According to r2SCAN with spin–orbit coupling, LuAM (Lu₄Al₂O₉) has a spin-splitting energy ΔE (VB) of 0.00 meV, a k-linear spin-splitting coefficient of the valence band of 0.00 eV Å, a conduction band spin-splitting energy of 0.00 meV and a linear spin-splitting coefficient of the conduction band of 0.00 eV Å.
According to r2SCAN with spin–orbit coupling, SrZrV₂O₈ (space group #12) has a spin-splitting energy ΔE (VB) of 0.00 meV, a k-linear spin-splitting coefficient of the valence band of 0.00 eV Å, a conduction band spin-splitting energy of 0.00 meV and a linear spin-splitting coefficient of the conduction band of 0.00 eV Å.
According to r2SCAN with spin–orbit coupling, ScOF (space group #14) has a spin-splitting energy ΔE (VB) of 0.00 meV, a k-linear spin-splitting coefficient of the valence band of 0.00 eV Å, a conduction band spin-splitting energy of 0.00 meV and a linear spin-splitting coefficient of the conduction band of 0.00 eV Å.
According to r2SCAN with spin–orbit coupling, Na₅CuO₂S (space group #123) has a spin-splitting energy ΔE (VB) of 0.00 meV, a k-linear spin-splitting coefficient of the valence band of 0.00 eV Å, a conduction band spin-splitting energy of 0.00 meV and a linear spin-splitting coefficient of the conduction band of 0.00 eV Å.
At the r2SCAN with spin–orbit coupling level, K₂RaF₄ (space group #141) shows a spin-splitting energy ΔE (VB) of 0.00 meV, a k-linear spin-splitting coefficient of the valence band of 0.00 eV Å, a conduction band spin-splitting energy of 0.00 meV and a linear spin-splitting coefficient of the conduction band of 0.00 eV Å.
According to r2SCAN with spin–orbit coupling, AlTe (space group #42) has a spin-splitting energy ΔE (VB) of 0.00 meV, a conduction band spin-splitting energy of 0.00 meV and a linear spin-splitting coefficient of the conduction band of 0.08 eV Å.
According to r2SCAN with spin–orbit coupling, Bi₂WO₄(TeO₃)₂ (space group #15) has a spin-splitting energy ΔE (VB) of 0.00 meV, a k-linear spin-splitting coefficient of the valence band of 0.00 eV Å, a conduction band spin-splitting energy of 0.00 meV and a linear spin-splitting coefficient of the conduction band of 0.00 eV Å.
According to r2SCAN with spin–orbit coupling, Pb2(SeO4)F2 (space group C2/c) has a spin-splitting energy ΔE (VB) of 0.00 meV, a k-linear spin-splitting coefficient of the valence band of 0.00 eV Å, a conduction band spin-splitting energy of 0.00 meV and a linear spin-splitting coefficient of the conduction band of 0.00 eV Å.
According to r2SCAN with spin–orbit coupling, C₃H₁₃Cl₂N₃OPt (space group #2) has a spin-splitting energy ΔE (VB) of 0.00 meV, a k-linear spin-splitting coefficient of the valence band of 0.00 eV Å, a conduction band spin-splitting energy of 0.00 meV and a linear spin-splitting coefficient of the conduction band of 0.00 eV Å.
According to r2SCAN with spin–orbit coupling, C₂₄H₂₄N₆O₈S₂Zn (space group #2) has a spin-splitting energy ΔE (VB) of 0.00 meV, a k-linear spin-splitting coefficient of the valence band of 0.00 eV Å, a conduction band spin-splitting energy of 0.00 meV and a linear spin-splitting coefficient of the conduction band of 0.00 eV Å.
At the r2SCAN with spin–orbit coupling level, C₃H₁₂GaP (space group #11) shows a spin-splitting energy ΔE (VB) of 0.00 meV, a k-linear spin-splitting coefficient of the valence band of 0.00 eV Å, a conduction band spin-splitting energy of 0.00 meV and a linear spin-splitting coefficient of the conduction band of 0.00 eV Å.
According to r2SCAN with spin–orbit coupling, C₅NCl₅ (space group #7) has a spin-splitting energy ΔE (VB) of 0.00 meV and a conduction band spin-splitting energy of 0.00 meV.
At the r2SCAN with spin–orbit coupling level, Rb₂SnTe₃O₁₂ (space group #166) shows a spin-splitting energy ΔE (VB) of 0.00 meV, a k-linear spin-splitting coefficient of the valence band of 0.00 eV Å, a conduction band spin-splitting energy of 0.00 meV and a linear spin-splitting coefficient of the conduction band of 0.00 eV Å.
At the r2SCAN with spin–orbit coupling level, C₁₅H₂₁BrO (space group #4) shows a spin-splitting energy ΔE (VB) of 0.00 meV and a conduction band spin-splitting energy of 0.00 meV.
According to r2SCAN with spin–orbit coupling, Y₃ScS₆ (space group #148) has a spin-splitting energy ΔE (VB) of 0.00 meV, a k-linear spin-splitting coefficient of the valence band of 0.00 eV Å, a conduction band spin-splitting energy of 0.00 meV and a linear spin-splitting coefficient of the conduction band of 0.00 eV Å.
According to r2SCAN with spin–orbit coupling, Rb3AcTa2O8 (space group P-3m1) has a spin-splitting energy ΔE (VB) of 0.00 meV, a k-linear spin-splitting coefficient of the valence band of 0.00 eV Å, a conduction band spin-splitting energy of 0.00 meV and a linear spin-splitting coefficient of the conduction band of 0.00 eV Å.